trigonal PtNiSi (#156); HSE; formation enthalpy -0.6 eV/atom